First-principles data

N2O on the (111) surface of rhodium precovered with 3.0 CH2CHCH2 species per nm², 1.01 nm² cell by rev-vdW-DF2 → closest N(ads)–Rh(surf) contact 1.99 angstrom, closest O(ads)–Rh(surf) contact 2.06 angstrom, d(N–N) in the adsorbate 1.21 angstrom, length of the N–O bond in the adsorbed state 1.36 angstrom